First-principles data

Calculations on monoclinic ordered Ba0.5Ca0.5TiO3 (space group No. 8) (with the lattice vectors of BaSrTi2O6) with HSE06 yield a theoretical E_g^dir of 3.999 eV.